Calculated properties

Crystal & Space group & Functional & Remark & Highest zone-center phonon [cm⁻¹] \\
\hline
In₄PAs₂Sb & Amm2, orthorhombic & GFN1-xTB (tight binding) & without LO-TO splitting & 327 \\